DFT results

[LAK on r2SCAN geometries] non-crystalline InGaZnO4 formed by cooling at 3 kelvin per picosecond, O atom (bonded to 2 In and 1 Zn; 3.64 Å from the defect) at an O vacancy (charge +2; the missing O was bonded to 2 Ga and 1 Zn; nearest metals Ga at 1.9 Å, Ga at 2.0 Å, Zn at 2.7 Å, Zn at 2.8 Å and Zn at 3.2 Å) (remark: such values missed their lab check; a learned potential made the glass): ¹⁷O quadrupole coupling constant (C_Q) = 4.39 MHz